Computed values

Si, sheet by PET-OMAD-S (machine-learned potential) (remark: without LO-TO splitting) → highest phonon wavenumber at q = 0 (without LO–TO splitting) 588 cm-1
BaSO<sub>3</sub> [P2<sub>1</sub>/m] by SevenNet-0 (machine-learned potential) (remark: without LO-TO splitting) → highest phonon wavenumber at q = 0 (without LO–TO splitting) 886 cm-1
HfCr2Ta3N6 [Pmm2] by MACE-MPA-0 (machine-learned potential) (remark: without LO-TO splitting) → highest phonon wavenumber at q = 0 (without LO–TO splitting) 539 cm-1
Pb<sub>2</sub>MgSeTe<sub>2</sub> [P-3m1] by GGA-PBE (remark: without LO-TO splitting) → highest phonon wavenumber at q = 0 (without LO–TO splitting) 198 cm-1